Calculated properties

gaseous AlCl(NH2), name: amidochloroaluminium by r2SCAN-D4//ωB97X-D3(BJ) (remark: not checked against measurements) → vertical ionization energy 8.43 eV, adiabatic ionization energy 7.43 eV, vertical electron affinity 1.07 eV, adiabatic electron affinity 1.49 eV, anion vertical detachment energy 1.93 eV
Si-I, tin–boron defect pair (Sn_Si–B_Si), charge -1, atom: Sn with 1 B at 2.29 Å and 3 Si at 2.56 Å, part of the defect by HSE06 ΔSCF on r2SCAN geometries (remark: such values missed their lab check, which had only other elements; one k-point can split like atoms by about 0.3 eV) → core-level Sn 3d binding-energy shift (relative to Sn on Si's site at charge 0) -0.40 eV
Er-doped m-Hf₀.₅Zr₀.₅O₂ (P21/c), 6.25 cat% Er, with 1.56% compensating O vacancies, clamped to the polar phase's (001) plane at +2% biaxial strain, in its own lowest orientation, one quasi-random Hf15Zr15Er2O63 cell by r²SCAN (remark: not checked against measurements) → shortest edge of the pseudocubic cell 5.167 Å, middle edge of the pseudocubic cell 5.173 Å, longest edge of the pseudocubic cell 5.382 Å
ethylbenzene adlayer on Ru(101̄5), 1.69 nm² cell, PhEt: ethylbenzene by optB88-vdW//rev-vdW-DF2 (remark: not checked against measurements; at best metastable in rev-vdW-DF2; a forced packing, past saturation) → mean adsorption energy per adsorbate (negative if bound) (3.0 per nm²) -1.49 eV
[SbF₃(OH)₂]2- in aqueous media, distorted square pyramidal, singlet by B3LYP-D4/C-PCM with no outer waters → shortest bond length from Sb to F 2.151 Å, longest bond length from Sb to F 2.255 Å, shortest bond length from Sb to hydroxide 2.050 Å, longest bond length from Sb to hydroxide 2.155 Å
a-Si₃N₄ slab terminated by NH₂ (4.3 nm⁻²) and NH (4.3 nm⁻²), reaction AsH3 → AsH2* + H* (with the H going to the surface's N, opening one of the surface's Si-N bonds), 1.16 nm² cell by HSE06-D3(BJ)//r2SCAN+rVV10 (remark: not checked against measurements; its edge-sharing tetrahedra may be unusually reactive; one patch of a glass that a learned potential made; the slab has a lower form) → reaction energy (from the separated reactants to the adsorbed products) -0.28 eV
non-crystalline Al₂O₃ with 7.2 surface OH groups per square nanometer, reaction O-H* + Ru(EtCp)(NC4H4) → O-Ru(EtCp)* + pyrrole (Ru(EtCp)(NC4H4) = (ethylcyclopentadienyl)(pyrrolyl)ruthenium), 1.11 nm² cell by rev-vdW-DF2//r2SCAN+rVV10 (remark: not checked against measurements; one patch of a glass that a learned potential made; the slab has a lower form) → reaction energy (from the separated reactants to the adsorbed products) -0.20 eV, reaction energy (from the separated reactants to the separated products) -0.21 eV, desorption energy of the gaseous product -0.01 eV
Zn–Bi pair (neutral atoms, isolated), lowest electronic state found, relative to the separate atoms by scalar-relativistic CCSD(T) (remark: not checked against measurements) → interaction energy (0.8 Å apart) 547.7 eV, interaction energy (0.9 Å apart) 338.9 eV, interaction energy (1 Å apart) 211.1 eV